{"compound": "GaSb (gallium(III) antimonide)", "system": "Na atom occupying a Ga lattice site, q = -2, Na displaced from the lattice site on relaxation, similar to a vacancy–interstitial complex", "method": "PBEsol", "remark": "from a small supercell, whose images affect the defect strongly", "length of each of the 3 shortest Na–Ga contacts, counting neighbors of Na and of its unrelaxed position [angstrom]": 2.89, "length of each of the 3 shortest Na–Sb contacts, counting neighbors of Na and of its unrelaxed position [angstrom]": 2.90, "distance r(Na–Sb) to the 4th–6th closest Sb (counting the neighbours of Na and those of its starting position) [angstrom]": 3.19, "sodium–antimony separation for the 7th closest Sb in the combined coordination environment of Na and its unrelaxed site [angstrom]": 4.50}